Calculated properties

Ni_Ru at the Σ5 (210)[001] STGB of CsCl-type RuAl, Ru substitutional site, 2.0 Å off the boundary plane, 1 solute/1.19 nm² by r²SCAN (remark: not checked against measurements) => segregation energy from a substitutional site in bulk RuAl (negative if bound) 0.24 eV